First-principles data

At the rev-vdW-DF2 with spin-orbit coupling level, a parallel bilayer of MoS2 in AbA BcB stacking (at -2% biaxial strain, sites lettered from the bottom, anions in capitals) (remark: not checked against measurements) shows a K-point splitting of the top two valence bands of 60 meV and a site-averaged interlayer electrostatic potential difference φ_upper − φ_lower of -53.3 mV.
According to HSE06 on r²SCAN+rVV10 geometries, parallel-stacked bilayer MoSe2 in AbA BcB registry (in-plane lattice strained -1% along both axes, site letters run upward, cations lowercase and anions uppercase) (remark: not checked against measurements) has a K-point splitting of the top two valence bands of 48 meV and a site-averaged interlayer electrostatic potential difference φ_upper − φ_lower of -42.0 mV.
According to HSE06 on r²SCAN+rVV10 geometries, bilayer H-MoTe2 with 3R-type AbA BcB stacking (out-of-plane pressure of 0.5 GPa, stacking labeled bottom to top, anions in uppercase) (remark: not checked against measurements) has a K-point splitting of the top two valence bands of 70 meV and a site-averaged interlayer electrostatic potential difference φ_upper − φ_lower of -57.6 mV.
According to HSE06 on r²SCAN+rVV10 geometries, bilayer WSSe with the S–S interface (Se–W–S/S–W–Se) and AbA BcB stacking (stacking listed bottom to top, anions in uppercase) (remark: not checked against measurements) has a K-point splitting of the top two valence bands of 61 meV and a site-averaged interlayer electrostatic potential difference φ_upper − φ_lower of -56.7 mV.
According to rev-vdW-DF2 with spin-orbit coupling, parallel-stacked bilayer WSe2 in AbA BcB registry (out-of-plane pressure of 8 GPa, stacking labeled bottom to top, anions in uppercase) (remark: not checked against measurements) has a K-point splitting of the top two valence bands of 166 meV and a site-averaged interlayer electrostatic potential difference φ_upper − φ_lower of -123.7 mV.
According to HSE06 on r²SCAN+rVV10 geometries, a parallel bilayer of WS2 in AbA BcB stacking (under a vertical pressure of 1 GPa, sites lettered from the bottom, anions in capitals) (remark: not checked against measurements) has a K-point splitting of the top two valence bands of 71 meV and a site-averaged interlayer electrostatic potential difference φ_upper − φ_lower of -61.7 mV.